DFT results

Compound, Space group, Theory, Result
Ca2ZnSnO5, Cmc2_1, r2SCAN, "root mean square displacement (RMSD) of Ca along the crystallographic a axis at 298 K 0.075 Å; root mean square displacement (RMSD) of Ca along the crystallographic b axis at 298 K 0.082 Å; root mean square atomic displacement (Ca, ∥ c, 298 K) 0.113 Å; root mean square displacement (RMSD) of Zn along the crystallographic a axis at 298 K 0.075 Å; root mean square displacement (RMSD) of Zn along the crystallographic b axis at 298 K 0.079 Å; root mean square atomic displacement (Zn, ∥ c, 298 K) 0.089 Å"
SrGaAsO, P6_3mc, r2SCAN, maximum Pockels coefficient r_max 1.84 pm/V; (n³r)_max 23.6 pm/V; maximum electro-optic figure of merit n³r/ε (ε along the field) 2.05 pm/V